According to DFT (r2SCAN), CaCo4Si6 (I-42m, no. 121) has a mean Bader basin volume (Ca) of 11.5 Å³, a mean Bader basin volume (Co) of 13.1 Å³ and a mean Bader basin volume (Si) of 14.2 Å³.
At the DFT (r2SCAN) level, Y4CoAg (C2/c) shows a states at the Fermi level per eV per atom of its element (Y 4d) of 0.79, a states at the Fermi level per eV per atom of its element (Co 3d) of 0.35 and a states at the Fermi level per eV per atom of its element (Ag 4d) of 0.047.
According to DFT (r2SCAN), MgZn7O8 (P3m1) has a shear modulus of 43.0 GPa, a Young's modulus of 117 GPa, a Poisson ratio of 0.37, a density of 5.36 g/cm³, a hydrostatic bulk modulus of 147 GPa and a universal anisotropy index of 0.05.
At the r2SCAN+U level, Ca2MnCr2O8·2H2O (P-1, no. 2) shows a calculated least direct gap of 0.79 eV.
At the DFT (r2SCAN) level, LaMg3In2 (Immm) shows a resistivity times mean free path along worst axis of 54.7 ×10⁻¹⁶ Ω m².
At the DFT (r2SCAN) level, V2WMoC3 (Cm, no. 8) shows a volume of 10.6 Å³/atom.
According to r2SCAN+rVV10, Ba6AsP3 (R3, no. 146) has a formation energy of -1.21 eV/atom.
According to hybrid DFT (HSE06), C22H32Na2O16 (P-1) has a calculated band gap of 4.26 eV.
At the r2SCAN+rVV10 level, Ba3Te (R-3m) shows a calculated band gap with spin-orbit coupling of 0.00 eV.
According to DFT (r2SCAN), Gd3CuO6 (P-1) has an electron effective mass of 2.30 m_e.
According to DFT (r2SCAN), Sr9CaSi6 (I4/m, no. 87) has a plasma frequency of 0.87 eV, a rms Fermi velocity of 2.04 ×10⁵ m/s, a resistivity times mean free path of 151 ×10⁻¹⁶ Ω m², a lowest plasma frequency of 0.49 eV, a highest plasma frequency of 1.00 eV and a resistivity times mean free path along best axis of 109 ×10⁻¹⁶ Ω m².
According to r2SCAN+U+rVV10, RbCuSbCl6 (P1, no. 1) has a nearest neighbours (Cu–Cl) of 2.24 Å, a nearest neighbours (Sb–Cl) of 2.44 Å and a nearest neighbours (Rb–Cl) of 3.14 Å.